- hydroxylated α-Al2O3(0001), with 15.3 bridging OH per nm², C atom (in a molecule with no bond to the surface; bonded to 3 H and Si; one of 3 alike) of intact adsorbed trimethyl(pyrrolidino)silane, coverage 0.73 per nm²: PBEsol ΔSCF on r2SCAN+rVV10 geometries (remark: not checked against measurements) core-level C 1s binding-energy shift (relative to C bonded to 3 H and Si in gaseous SiMe3(NC4H8)) -0.83 eV
- β-Si3N4(0001) with 6.0 NH2 and 6.0 NH per nm², C atom (in a molecule with no bond to the surface; bonded to 2 O and C) of intact adsorbed tBuCOOH, coverage 0.67 per nm²: r2SCAN ΔSCF on r2SCAN+rVV10 geometries (remark: not checked against measurements; less sure, as electrons probably drifted into a level that the hole pulls down) core-level C 1s binding-energy shift (relative to C bonded to 2 O and C in gaseous tBuCOOH) -2.12 eV, final-state (screening) part of the C 1s shift (relative to C bonded to 2 O and C in gaseous tBuCOOH) -1.15 eV
- bare, unpassivated (10-10) AlN, C atom (bonded to O and Mo; C-O 1.21 Å, C-Mo 1.95 Å; one of 2 alike) of intact adsorbed Mo(CO)6, coverage 1.08 per nm²: r2SCAN ΔSCF on r2SCAN+rVV10 geometries (remark: not checked against measurements; a bond of the surface opens) core-level C 1s binding-energy shift relative to C bonded to O and Mo in gaseous hexacarbonylmolybdenum -2.72 eV, initial-state part of the C 1s shift (relative to C bonded to O and Mo in gaseous hexacarbonylmolybdenum) -0.55 eV, final-state (screening) part of the C 1s shift (relative to C bonded to O and Mo in gaseous hexacarbonylmolybdenum) -2.17 eV
- OH/H-terminated Si0.5Ge0.5(100) (OH on Si and H on Ge of each dimer, alternating sides along the row), C atom (in C6H18N3Ti; bonded to 3 H and N; one of 6 alike) of the adsorbed product of the step O-H* + Ti(NMe2)4 → O-Ti(NMe2)3* + HNMe2, coverage 0.82 per nm²: HSE06 ΔSCF on r2SCAN+rVV10 geometries (remark: not checked against measurements; one random arrangement of the alloy; the product may have lower forms) C 1s core-level shift referenced to C with 3 H neighbours and one N neighbour in Ti(NMe2)4 vapour, averaged over 8 such atoms -0.72 eV
- α-cristobalite SiO2(101) slab with single (Q3) silanols at a coverage of 4.9 nm⁻², C atom (in C3H7Cl2HfO; bonded to 3 H and C; one of 2 alike) of the adsorbed product of the step O-HfCl3* + iPrOH → O-HfCl2(OiPr)* + HCl (earlier: HfCl4 binds at O-H and loses Cl as HCl), coverage 0.61 per nm²: r2SCAN ΔSCF on r2SCAN+rVV10 geometries (remark: not checked against measurements; the product may have lower forms) C 1s chemical shift with respect to C bonded to 3 H and C in isopropyl alcohol vapor, averaged over 2 atoms -0.64 eV, initial-state part of the C 1s shift (relative to C bonded to 3 H and C in gaseous iPrOH, a mean over 2 such atoms) 0.27 eV, final-state (screening) part of the C 1s shift (relative to C bonded to 3 H and C in gaseous iPrOH, a mean over 2 such atoms) -0.91 eV
- hydroxylated m-HfO2(-111) with terminal and bridging OH coverages of 2.3 and 2.3 nm⁻², C atom (in C8H18HfO2; bonded to 3 H and C; one of 6 alike) of the adsorbed product of the step O-H* + O-Hf(OtBu)3* → (O)2Hf(OtBu)2* + tBuOH (earlier: Hf(OtBu)4 binds at O-H and loses OtBu as tBuOH), coverage 0.76 per nm²: PBEsol ΔSCF on r2SCAN+rVV10 geometries (remark: not checked against measurements; the product may have lower forms) core-level C 1s binding-energy shift (relative to C bonded to 3 H and C in gaseous Hf(OtBu)4) -0.44 eV
- bare 2×2 adatom–rest-atom reconstructed (111) face of Si, C atom (in CH3; bonded to 3 H, and to Si of the surface) of reacted GaMe3 (split into C2H6Ga (on Si) and CH3 (on Si)), coverage 0.65 per nm²: r2SCAN ΔSCF on r2SCAN+rVV10 geometries (remark: not checked against measurements; the real surface's full reconstruction is left out; other products may be lower) ΔBE(C 1s) vs. C bonded to 3 H and Ga in GaMe3(g) -0.69 eV, initial-state effect on the C 1s BE shift relative to the C atom bonded to 3 H and Ga in GaMe3 vapor 1.14 eV, screening contribution to the C 1s CLS relative to gas-phase trimethylgallium (C bonded to 3 H and Ga) -1.83 eV
- bare θ-TaN(0001), ending in Ta, C atom (in C4H12NSi; bonded to 3 H and N; one of 2 alike) of reacted SiMe3(NMe2) (split into C4H12NSi (on Ta), CH2 (on Ta) and H (on Ta)), coverage 1.12 per nm²: RPBE ΔSCF on r2SCAN+rVV10 geometries (remark: not checked against measurements; the surface is metastable, as it has a lower form; other products may be lower) core-level C 1s binding-energy shift (relative to C bonded to 3 H and N in gaseous SiMe3(NMe2), after adding the adsorbate-free surface's work function) -0.56 eV
- bare, unpassivated (110) InAs, C atom (in C2H5Zn; bonded to 3 H and C) of the adsorbed product of the step ZnEt2 → ZnEt* + Et*, coverage 0.64 per nm²: PBEsol ΔSCF on r2SCAN+rVV10 geometries (remark: not checked against measurements; the product may have lower forms) C 1s CLS referenced to C bonded to 3 H and C in the free ZnEt2 molecule -0.84 eV
- bare wurtzite ZnO(10-10), C atom (in C4H10N; bonded to 2 H, N and C; one of 2 alike) of the adsorbed product of the step SiH2(NEt2)2 → SiH2(NEt2)* + NEt2*, coverage 0.75 per nm²: HSE06 ΔSCF on r2SCAN+rVV10 geometries (remark: not checked against measurements; the product may have lower forms) C 1s BE shift vs. the C bonded to C, N and 2 H in bis(diethylamino)silane vapour -0.98 eV
- bare, unpassivated (100) TiN, C atom (in C5H5; bonded to H and 2 C; C-C 1.39 to 1.43 Å; one of 2 alike) of reacted NiCp2 (split into C5H5Ni (on N) and C5H5 (on Ti)), coverage 0.86 per nm²: PBEsol ΔSCF on r2SCAN+rVV10 geometries (remark: not checked against measurements; other products may be lower) C 1s BE shift from C with 4 bonded H neighbors in CH4 vapor (WF of the adsorbate-free surface added) -4.05 eV
- diamond (C), complex of a substitutional sulfur impurity and a substitutional nitrogen impurity (S_C–N_C), charge +1, atom: C with 3 C at 1.51 to 1.54 Å and 1 S at 1.68 Å, 1.7 Å from the defect: r2SCAN ΔSCF (remark: such values missed their lab check; one k-point can split like atoms by about 0.3 eV) C 1s core-level shift relative to the perfect crystal 1.50 eV, initial-state component of the carbon 1s XPS chemical shift, referenced to the defect-free host 1.57 eV, final-state relaxation contribution to the C 1s BE shift from the perfect-lattice value -0.07 eV
- bare NiSi (010) substrate (Pnma axes, b < a, c), C atom (bonded to H and 2 C; one of 2 alike) of intact adsorbed CoCp2, coverage 0.89 per nm²: r2SCAN ΔSCF on r2SCAN+rVV10 geometries (remark: not checked against measurements; the thin slab distorts; the surface is metastable, as it has a lower form; partly dissociated, with a bond stretched by over 18%; a bond of the surface opens) C 1s BE shift from C with 4 bonded H neighbors in CH4 vapor (WF of the adsorbate-free surface added) -1.94 eV, initial-state C 1s binding energy shift (vs. C bound to 4 H in gaseous CH4, work function of the adsorbate-free surface added) 1.73 eV, final-state (FS) term of the C 1s CLS (ref. C bound to 4 H in CH4 gas, adsorbate-free surface WF added) -3.67 eV
- polar-face SiO2/4H-SiC interface model 4, C atom (bonded to 1 C at 1.65 Å and 3 Si at 1.88 to 1.95 Å; 1.2 Å from the defect's centre; 1.3 Å into the 4H-SiC from the interface at the Si face (0001) of 4H-SiC) at a regular C-C bond with added 2 H (charge +2; 0.1 Å into the 4H-SiC from the interface at the Si face (0001) of 4H-SiC) in a stack: HSE06 ΔSCF (remark: atoms' shifts narrowly missed their lab check; one small model of the interface; a bond of the stack has broken; the named bond stays whole, and another breaks) C 1s core-level shift relative to the mean binding energy inside defect-free 4H-SiC 1.86 eV
- pristine Mo(110), C atom (bonded to H and 2 C, and to Mo of the surface; C-C 1.43 to 1.45 Å, C-surface Mo 2.53 Å; one of 3 alike) of intact adsorbed benzaldehyde, coverage 0.89 per nm²: PBEsol ΔSCF on r2SCAN+rVV10 geometries (remark: not checked against measurements) core-level C 1s binding-energy shift (relative to C bonded to H and 2 C in gaseous benzaldehyde, a mean over 3 such atoms, after adding the adsorbate-free surface's work function) -1.35 eV
- anatase TiO2(001) hydroxylated to 4.7 terminal OH groups/nm², C atom (bonded to H, C and N; 2.3 Å above the adsorbate-free surface's top heavy atom) of intact adsorbed imidazole, coverage 0.78 per nm²: PBEsol ΔSCF on r2SCAN+rVV10 geometries (remark: not checked against measurements; the real surface's full reconstruction is left out) core-level C 1s binding-energy shift (relative to C bonded to H, C and N in gaseous imidazole, 1.37 and 1.37 Å from its heavy neighbours) 0.18 eV